First-principles data

BEEF-vdW predicts that the (110) surface of Sc3NiZn2 (P4/mmm) (6.8 Å film) (remark: doubtful: it includes the strain energy of another functional's geometry) has a surface energy of 1.4 J/m².

MS0 gives Ru3Co(0001) (No. 194) (4.2 Å film) (remark: doubtful: it includes the strain energy of another functional's geometry) a surface energy of 2.6 J/m².

HSE12 gives Y3AsS2(11-20) (No. 164) (5.9 Å film) (remark: doubtful: it includes the strain energy of another functional's geometry) a surface energy of 1.2 J/m².

MACE-MPA-0 (machine-learned potential) predicts that the (010) surface of LaTaN2O (P21/m) (7.8 Å film) has a surface energy of 1.0 J/m².

SevenNet-l3i5 (machine-learned potential) predicts that the (101) surface of BaSr2Sc2O6 (I4/mmm) (12.0 Å film) has a surface energy of 0.6 J/m².

PBEsol gives MoNiCu(11-20) (No. 187) (6.1 Å film) a surface energy of 2.8 J/m².

r²SCAN predicts that YScMn2CSi2(010) (No. 8) (5.5 Å film) has a surface energy of 2.0 J/m².

PET-OMat-S (machine-learned potential) gives Zr6GaBi2(10-10) (No. 189) (6.6 Å film) a surface energy of 1.2 J/m².